Calculated properties

amorphous In-Ga-Zn oxide (In:Ga:Zn = 1:3:6), O atom (bonded to 2 Ga and 2 Zn; 3.35 Å from the defect) at interstitial H (charge +1; as a hydroxyl; nearest metals Zn at 2.4 Å, Zn at 2.4 Å, Zn at 2.6 Å, Ga at 2.8 Å and Zn at 2.8 Å) | DFT (r2SCAN) (remark: such values missed their lab check; a learned potential made the glass; includes a lasting rearrangement of the glass) | electric quadrupole coupling constant C_Q of the O-17 nucleus 2.70 MHz | EFG tensor asymmetry 0.68
Ga2O3 (amorphous), O atom (bonded to 4 Ga; to 3 Ga without the defect; 3.82 Å from the defect) at an O vacancy (charge +2; the missing O was bonded to 3 Ga; nearest metals Ga at 1.7 Å, Ga at 2.1 Å, Ga at 2.8 Å, Ga at 3.1 Å and Ga at 3.6 Å) | HSE06 on r²SCAN geometries (remark: such values missed their lab check; a learned potential made the glass; includes a lasting rearrangement of the glass) | electric quadrupole coupling constant C_Q of the O-17 nucleus 3.62 MHz
amorphous In-Ga oxide (In:Ga = 1:2), O atom (bonded to 1 In and 2 Ga; 3.42 Å from the defect) at interstitial H (charge -1; as H on metal; nearest metals In at 1.8 Å, Ga at 2.3 Å, Ga at 2.5 Å, In at 3.0 Å and In at 3.1 Å) | LAK on r²SCAN geometries (remark: such values missed their lab check; a learned potential made the glass; usually not the lowest form at this charge) | electric quadrupole coupling constant C_Q of the O-17 nucleus 5.64 MHz
amorphous oxide of In and Zn in the atomic ratio 1:3, O atom (bonded to 1 In and 2 Zn at 1.94 to 2.09 Å), undefected host, quenched structure no. 7 | HSE06 on r²SCAN geometries (remark: such values missed their lab check; a learned potential made the glass) | electric quadrupole coupling constant C_Q of the O-17 nucleus -4.98 MHz
amorphous Ga-Zn oxide (Ga:Zn = 2:1), O atom (bonded to 2 Ga and 1 Zn; 3.56 Å from the defect) at an O vacancy (charge +2; the missing O was bonded to 2 Ga and 2 Zn; nearest metals Ga at 2.1 Å, Zn at 2.2 Å, Ga at 2.4 Å, Ga at 3.5 Å and Zn at 3.5 Å) | DFT (r2SCAN) (remark: such values missed their lab check; a learned potential made the glass; includes a lasting rearrangement of the glass) | electric quadrupole coupling constant C_Q of the O-17 nucleus 6.22 MHz | EFG tensor asymmetry 0.69
amorphous indium gallium zinc oxide with an atomic ratio of In:Ga:Zn = 4:1:1, O atom (bonded to 4 In; 2.88 Å from the defect) at an O vacancy holding two H (charge 0; as two H on metals; the missing O was bonded to 4 In; nearest metals In at 2.1 Å, In at 2.2 Å, In at 2.3 Å, In at 2.4 Å and Ga at 3.2 Å) | HSE06 on r²SCAN geometries (remark: such values missed their lab check; a learned potential made the glass) | electric quadrupole coupling constant C_Q of the O-17 nucleus -2.55 MHz
amorphous In-Ga-Zn oxide (In:Ga:Zn = 10:1:1), O atom (of a hydroxyl; neighbours In at 2.23 Å (which has 6 O), In at 2.26 Å (6 O), In at 2.48 Å (6 O); H at 0.977 Å; 0.98 Å from the defect) at interstitial H (charge -1; as a hydroxyl; nearest metals In at 2.4 Å, In at 2.7 Å, In at 2.8 Å, Ga at 2.9 Å and In at 3.4 Å) | DFT (r2SCAN) (remark: such values missed their lab check; a learned potential made the glass; the structure isn't a minimum in HSE06; it may ionize in a larger cell; metals trap two of the electrons, and in HSE06 such forms are almost never as stable as charge +1; includes a lasting rearrangement of the glass) | electric quadrupole coupling constant C_Q of the O-17 nucleus -4.94 MHz | EFG tensor asymmetry 0.71
amorphous indium gallium zinc oxide with an atomic ratio of In:Ga:Zn = 3:2:1, O atom (bonded to 4 In; 2.98 Å from the defect) at an O vacancy (charge 0; the missing O was bonded to 3 In; nearest metals In at 1.9 Å, In at 1.9 Å, In at 2.5 Å, In at 3.0 Å and Ga at 3.4 Å) | DFT (r2SCAN) (remark: such values missed their lab check; a learned potential made the glass) | electric quadrupole coupling constant C_Q of the O-17 nucleus -3.06 MHz | EFG tensor asymmetry 0.73
In2O3 (amorphous), O atom (bonded to 3 In; 3.20 Å from the defect) at an O vacancy (charge +2; the missing O was bonded to 3 In; nearest metals In at 2.3 Å, In at 2.4 Å, In at 3.3 Å, In at 3.4 Å and In at 4.0 Å) | DFT (r2SCAN) (remark: such values missed their lab check; a learned potential made the glass; includes a lasting rearrangement of the glass) | electric quadrupole coupling constant C_Q of the O-17 nucleus 4.87 MHz | EFG tensor asymmetry 0.60
amorphous In-Zn oxide (In:Zn = 1:5), O atom (bonded to 4 Zn; 3.97 Å from the defect) at interstitial H (charge +1; as a hydroxyl; nearest metals Zn at 2.3 Å, Zn at 2.4 Å, Zn at 2.5 Å, Zn at 2.5 Å and Zn at 2.8 Å) | LAK on r²SCAN geometries (remark: such values missed their lab check; a learned potential made the glass) | electric quadrupole coupling constant C_Q of the O-17 nucleus -2.99 MHz
amorphous oxide of Ga and Zn in the atomic ratio 1:1, O atom (bonded to 2 Ga and 1 Zn; 2.74 Å from the defect) at interstitial H (charge -1; as H on metal; nearest metals Zn at 1.6 Å, Zn at 2.0 Å, Zn at 3.2 Å, Ga at 3.2 Å and Zn at 3.5 Å) | HSE06 on r²SCAN geometries (remark: such values missed their lab check; a learned potential made the glass; usually not the lowest form at this charge) | electric quadrupole coupling constant C_Q of the O-17 nucleus 5.08 MHz
amorphous indium gallium zinc oxide with an atomic ratio of In:Ga:Zn = 3:1:1, O atom (bonded to 3 In; 2.83 Å from the defect) at an O vacancy (charge 0; the missing O was bonded to 2 In and 1 Ga; nearest metals In at 1.4 Å, Ga at 1.8 Å, In at 2.9 Å, In at 3.3 Å and Zn at 3.5 Å) | HSE06 on r²SCAN geometries (remark: such values missed their lab check; a learned potential made the glass; includes a lasting rearrangement of the glass) | electric quadrupole coupling constant C_Q of the O-17 nucleus 3.45 MHz
amorphous In-Ga-Zn oxide (In:Ga:Zn = 2:1:3), O atom (bonded to 1 In and 3 Zn; 3.32 Å from the defect) at interstitial H (charge +1; as a hydroxyl; nearest metals Ga at 2.5 Å, In at 2.5 Å, Ga at 2.8 Å, Zn at 2.9 Å and In at 2.9 Å) | HSE06 on r²SCAN geometries (remark: such values missed their lab check; a learned potential made the glass) | electric quadrupole coupling constant C_Q of the O-17 nucleus 1.56 MHz
amorphous oxide of In and Ga in the atomic ratio 1:5, O atom (bonded to 1 In and 2 Ga; 3.13 Å from the defect) at an O vacancy holding two H (charge 0; as two H on metals; the missing O was bonded to 1 In and 2 Ga; nearest metals Ga at 1.6 Å, Ga at 2.1 Å, In at 2.4 Å, Ga at 3.2 Å and Ga at 3.6 Å) | LAK on r²SCAN geometries (remark: such values missed their lab check; a learned potential made the glass) | electric quadrupole coupling constant C_Q of the O-17 nucleus 4.12 MHz
amorphous indium gallium zinc oxide with an atomic ratio of In:Ga:Zn = 1:1:2, O atom (bonded to 1 Ga and 2 Zn; 3.23 Å from the defect) at an O vacancy holding one H (charge -1; as H on metal; the missing O was bonded to 1 Ga and 2 Zn; nearest metals Zn at 1.6 Å, Ga at 1.7 Å, Zn at 2.1 Å, Zn at 3.2 Å and Ga at 3.3 Å) | DFT (r2SCAN) (remark: such values missed their lab check; a learned potential made the glass; it may ionize in a larger cell; metals trap two of the electrons, and in HSE06 such forms are almost never as stable as charge +1) | electric quadrupole coupling constant C_Q of the O-17 nucleus 4.72 MHz | EFG tensor asymmetry 0.67
amorphous In-Zn oxide (In:Zn = 5:1), O atom (bonded to 3 In and 1 Zn at 2.04 to 2.19 Å), defect-free, quenched sample 4 | HSE06 on r²SCAN geometries (remark: such values missed their lab check; a learned potential made the glass) | electric quadrupole coupling constant C_Q of the O-17 nucleus 2.38 MHz